amorphous SiO<sub>2</sub> with a surface OH density of 4.1 nm⁻², band of the symmetric Si-Cl stretch of Cl bonded to Si (one mode per cell) at the reacting site after the step O-H* + SiCl4 → O-SiCl3* + HCl, A<sub>cell</sub> = 1.5 nm²; rev-vdW-DF2 (remark: not checked against measurements; one small patch, and a learned potential made the glass; the product may have lower forms; less sure, as it couples to atoms that were held); surface-normal component of the infrared intensity per cell 14 km/mol